Calculated properties

HSE06 hybrid DFT predicts that rhombohedral Pb4ZnSe5 (R-3m, rhombohedral) has a calculated bandgap energy of 0.56 eV. DFT (PBEsol) gives PtNi2Al3 (P4/mmm) (on the lattice of MnNi2Al3) a reflectivity at 589 nm of 39.68 %, a 589 nm refractive index of 2.215, an optical extinction coefficient at a wavelength of 589 nm of 2.086, a 193 nm refractive index of 1.917 and an optical extinction coefficient at a wavelength of 193 nm of 2.161. DFT (PBEsol) gives tetragonal Cu4Ni3Mo (P-4m2, tetragonal) a magnetic moment of 0.00 μB/atom. rev-vdW-DF2 predicts that monoclinic Al2W3Mo2Ta (C2, monoclinic) ((001)-plane biaxial strain: -1.5%, cell clamped out of plane) has a DOS within ~0.2 eV of EF of 0.294 states/eV per atom.